Calculated properties

| Crystal | Space group | System | Functional | Remark | Result |
|---|---|---|---|---|---|
| zirconium monosilicide | Cmcm | 0.2 at% Si above stoichiometry | PBEsol + transition-state theory with r2SCAN vibrations | the same calculation in r2SCAN missed its lab check on diffusion in compounds; a lower path may exist | local Arrhenius slope at 300 °C, as an activation energy, of the net-transport (not tracer) diffusivity of Zr in the a direction 3.49 eV; base-10 logarithm of the net-transport diffusion coefficient of zirconium along [100], as distinct from its tracer value, in cm²/s at 100 °C -52.6; base-10 logarithm of the net-transport diffusion coefficient of zirconium along [100], as distinct from its tracer value, in cm²/s at 300 °C -36.2; base-10 logarithm of the net-transport diffusion coefficient of zirconium along [100], as distinct from its tracer value, in cm²/s at 400 °C -31.6 |
| amorphous indium gallium zinc oxide with an atomic ratio of In:Ga:Zn = 1:1:4 | - | O atom (bonded to 1 In, 1 Ga and 2 Zn; 3.32 Å from the defect) at an O vacancy holding two H (charge +2; as one H on metal and a hydroxyl; the missing O was bonded to 1 In and 3 Zn; nearest metals Zn at 1.9 Å, Zn at 2.0 Å, Zn at 2.4 Å, In at 2.6 Å and Ga at 3.1 Å) | LAK on r2SCAN geometries | such values missed their lab check; a learned potential made the glass | ¹⁷O quadrupole coupling constant (C_Q) -1.73 MHz |
| monoclinic hafnium oxide | - | hafnium-site rhodium (Rh$_{\mathrm{Hf}}$), lowest formation energy configuration for each q | DFT-HSE06 | not checked against measurements | acceptor ionization energy (0/-) 1.78 eV; pressure coefficient of ε(0/-1) − E$_V$ 10 meV/GPa; d(E$_C$ − E$_T$)/dp, 0/-1 level -10 meV/GPa |
| SiCl$_3$(NH$_2$)⁻(g) → SiCl$_3$(g) + NH$_2$⁻(g) | - | - | ωB97M-V//ωB97X-D3(BJ) | not checked against measurements | dissociation energy (T = 0 K) 4.37 eV |
| clean Ir(111) surface after uptake of 15.7 Br atoms/nm² | - | removal of one surface atom as IrBr3(g), surface unit cell of 0.76 nm² | RPBE//r2SCAN+rVV10 | not checked against measurements; a rebuilt layer, which a real surface needn't reach; an upper bound | removal energy of the most easily removed site found, with surface species providing any ligands 1.12 eV |
| gaseous Zn(C9H16NO)2 (C9H16NO has SMILES CCCCN=C(C)C=C(C)[O-]) | - | from the crystal with space group P-1, 2 formula units per primitive cell | rev-vdW-DF2 | - | dipole moment μ 3.02 D; harmonic wavenumber of the lowest-frequency vibrational mode 19 1/cm; average Zn-O bond distance 1.960 angstrom; average Zn-N bond distance 1.989 angstrom |
| silicon | Fd$\bar{3}$m | ordered Ga-for-Si substitution (1 per 16 Si sites), neutral Si$_{15}$Ga supercell, space group F$\bar{4}$3m, uniaxial tension along [111], all other stress components relaxed | RPBE | - | Cauchy stress at 1% tensile strain 1.24 GPa; Cauchy stress at 2.5% tensile strain 3.19 GPa; Cauchy stress at 5% tensile strain 6.56 GPa; Cauchy stress at 7.5% tensile strain 9.84 GPa; Cauchy stress at 10% tensile strain 12.8 GPa; Cauchy stress at 12.5% tensile strain 15.2 GPa |
| gas-phase dissociation ZnHEt⁺ → ZnH⁺ + C2H5 | - | - | ωB97M-V//ωB97X-D3(BJ) | not checked against measurements | dissociation energy (T = 0 K) 1.89 eV |
| amorphous Si$_3$N$_4$ with surface densities of 4.3 NH$_2$ and 4.3 NH per nm² | - | reaction [C2H3O2]* + Hf(NMe2)4 → NMe2* + [C2H3O2]Hf(NMe2)3 (Hf(NMe2)4 = tetrakis(dimethylamido)hafnium) at a full inhibitor layer of acetic acid (bound by AcOH + NH2* → C2H3O2* + NH3; 4.3 per nm²), 1.16 nm² surface unit cell | rev-vdW-DF2//r2SCAN+rVV10 | not checked against measurements; its edge-sharing tetrahedra may be unusually reactive; one patch of a glass that a learned potential made; the slab has a lower form | adsorbed-product state energy with respect to the isolated reactants -1.08 eV; overall reaction energy, separated reactants to separated products -0.55 eV |
| a free-standing (210) film of 8 cation layers cut from antipolar orthorhombic (Pbca) Hf0.5Zr0.5O2 | - | indexed on a 10.0 × 5.2 × 5.1 Å cell, Hf and Zr in alternate planes, bare | r2SCAN+rVV10 | not checked against measurements | effective CN in cation plane 1, counted from the surface of higher vacuum energy 5.3; effective CN in cation plane 2, counted from the surface of higher vacuum energy 6.7; effective CN in cation plane 3, counted from the surface of higher vacuum energy 6.9; effective CN in cation plane 4, counted from the surface of higher vacuum energy 6.8; effective CN in cation plane 5, counted from the surface of higher vacuum energy 6.8; effective CN in cation plane 6, counted from the surface of higher vacuum energy 6.9 |
| magnesium oxide | Fm$\bar{3}$m | oxygen-site chlorine (Cl$_{\mathrm{O}}$), in the q = +1 charge state | DFT-PBEsol | - | direction-independent on-site spring constant k of chlorine 13.8 eV/Å² |
| SiO$_2$ on polar-face Al$_{0.25}$Ga$_{0.75}$N | - | Al atom (bonded to 3 N at 1.81 to 1.83 Å; 1.1 Å into the Al0.25Ga0.75N from the interface at the metal face (0001) of Al0.25Ga0.75N) in a stack | DFT-HSE06 | one small model of the interface | q$_{IAO}$(Al) in the ground state 1.20 e |
| cation-codoped polar orthorhombic Hf$_{0.5}$Zr$_{0.5}$O$_2$ containing Sc (6.25% of cation sites) and Ta (6.25% of cation sites) | - | stress-free boundary conditions, one quasirandom Hf$_{14}$Zr$_{14}$Sc$_2$Ta$_2$O$_{64}$ simulation cell, whole-cell polarization switching that swaps polar and spacer layers | DFT-r2SCAN | not checked against measurements | ΔE between final and initial polarization states, E$_{final}$ − E$_{initial}$, with dopants kept on their original sites 0.9 meV per formula unit; half the switched polarization along c 52.0 μC/cm2 |
| zinc-blende GeSi | - | silicon-site palladium (Pd$_{\mathrm{Si}}$) | r2SCAN with HSE06 band edges | - | no-phonon line energy for hole trapping by the defect in charge state -1 0.79 eV |
| clean TiN(100) | - | reaction Hf(MeCp)2Me(OMe) → C14H19HfO* + H* (by C-H scission, with the H going to the surface's N; Hf(MeCp)2Me(OMe) = methoxo(methyl)bis(methylcyclopentadienyl)hafnium), 1.16 nm² surface unit cell | RPBE//r2SCAN+rVV10 | not checked against measurements | adsorbed-product state energy with respect to the isolated reactants 2.29 eV |
| pair of bare Ru(0001) and, as its reference, amorphous SiO$_2$ with 4.1 OH/nm² | - | initial uptake of (tert-butylimido)tris(dimethylamido)tantalum after the inhibitor aniline (100 Pa; a layer with a one-molecule gap in each cell wherever it stays), at 10 Pa precursor | transition-state theory on optB88-vdW//r2SCAN+rVV10 (no better than guessing on published processes) | r2SCAN+rVV10 missed its lab check on sticking probabilities; first steps on ideal surfaces, not a film's selectivity; one patch of a glass that a learned potential made; the slab has a lower form; this approach missed its lab check on selectivity; uptake on Ru(0001) may be too high | log10 of the relative uptake rate on Ru(0001) versus SiO$_2$ at 150 °C 0.0 |